Simulation summary

InGaZnO4 (amorphous, quench rate = 270 K/ps), O atom (bonded to 2 In and 2 Zn; 3.61 Å from the defect) at interstitial H (charge -1; as a hydroxyl; nearest metals Ga at 2.5 Å, In at 2.7 Å, Zn at 3.0 Å, In at 3.4 Å and In at 3.5 Å) by DFT (r2SCAN) (remark: such values missed their lab check; a learned potential made the glass; it may ionize in a larger cell; metals trap two of the electrons, and in HSE06 such forms are almost never as stable as charge +1) => C_Q(¹⁷O) -1.18 MHz, EFG tensor asymmetry 0.67